Simulation summary

CaCu2AuTc4O12 [Immm] | r2SCAN+U | volume: 10.8 Å³ per atom
Al5B3C6(010) surface [Cm] | r2SCAN | surface energy: 1.63 J/m²
MnFe3F10 [P1] | r2SCAN+U | volume: 13.2 Å³ per atom
La3Th3PaO13 [R3m] | HSE06 | computed band gap: 4.33 eV